DFT results

VLuS4 (I4_1/amd) by PET-OMAD-S+D3(BJ) (machine-learned potential) => V/N 21.6 A^3/atom
zinc-blende aluminum monophosphide, under biaxial strain of +0.8% in the (110) plane by PBEsol => ρ 2.325 g/cm^3, mean NN distance 2.374 angstrom, distance from phosphorus to the closest atom in its first coordination shell 2.374 angstrom, longest P–X distance (X = first-shell neighbor) 2.382 angstrom, lattice strain perpendicular to the (110) planes -0.511 %; vs lab value: unstrained AlP (cubic, F-43m): density 2.4 g/cm³ (300 K)